Simulation summary

r2SCAN+rVV10 predicts that Rh(001) on Zr-terminated orthorhombic perovskite-type CaZrO<sub>3</sub>(010) (remark: this method failed a lab check: a work of adhesion's change between two substrates) has a work of separation of 1.77 J/m², a work of adhesion (at most twice the metal's surface energy) of 1.77 J/m² and a contact angle of 115 degrees.

r2SCAN+rVV10 predicts that LiCoO2 (10-14)/Si (110), lattice match 2 has a work of separation of 1.87 J/m², a shortest distance across of 1.72 Å and an interface dipole of -1.27 eV.

r2SCAN+rVV10 gives monoclinic ZrTe<sub>3</sub>(001) on top of W(100) (Im-3m), lattice match 4 a work of separation of 2.50 J/m², a shortest distance across of 2.65 Å and a contact potential of 0.506 eV.

r2SCAN+rVV10 predicts that cubic Na(100) on top of rhombohedral CuFeO<sub>2</sub>(01-12) (remark: this method failed a lab check: work of separation) has a work of separation of 1.05 J/m².

r2SCAN+rVV10 gives orthorhombic PtGeSe(010) on top of cubic TiCoSb(100) a work of separation of 2.17 J/m², a shortest distance across of 2.54 Å and an interface dipole of 1.27 eV.

r2SCAN+rVV10 gives cubic Na(110) on top of tetragonal V<sub>3</sub>B<sub>2</sub>(201) a work of separation of 1.49 J/m², a shortest distance across of 2.65 Å and a contact potential of -1.59 eV.

r2SCAN+rVV10 gives tetragonal CuAlS<sub>2</sub>(103) on top of orthorhombic Si<sub>2</sub>N<sub>2</sub>O(110) a work of separation of 1.68 J/m², a shortest distance across of 1.79 Å and an interface dipole of 0.859 eV.

r2SCAN+rVV10 gives cubic TiC(100) on top of tetragonal ZrH<sub>2</sub>(101) a work of separation of 2.66 J/m², a shortest distance across of 1.98 Å and a contact potential of 0.714 eV.

r2SCAN+rVV10 predicts that trigonal SrZn<sub>2</sub>As<sub>2</sub>(0001) on top of cubic AlAs(111)B, lattice match 3 has a work of separation of 1.31 J/m², a shortest distance across of 2.41 Å and an interface dipole of -0.134 eV.

r2SCAN+rVV10 predicts that cubic RbCl(100) on top of cubic BaZrO<sub>3</sub>(100) has a work of separation of 0.686 J/m², a shortest distance across of 2.65 Å and an interface dipole of -0.201 eV.

r2SCAN+rVV10 gives R3m MoS2(0001) on P-3m1 BaMg2As2(10-11) a work of separation of 0.447 J/m², a shortest distance across of 2.74 Å and an interface dipole of 0.751 eV.

r2SCAN+rVV10 predicts that Fm-3m Yb(110) on P-4m2 HgCdTe2(112) [zincblende (110)], fit 2 (remark: this method failed a lab check: work of separation) has a work of separation of 2.16 J/m².